Computed values

When a silver interstitial defect (Ag_i) in magnesium aluminum oxide spinel is calculated with r2SCAN (remark: the spin is unsure; a lower state may be missing), the on-site magnetic moment of Ag in the +3 charge state, integrated over the PAW sphere is 0.74 μB and the on-site magnetic moment of Ag in the +2 charge state, integrated over the PAW sphere is 0.41 μB.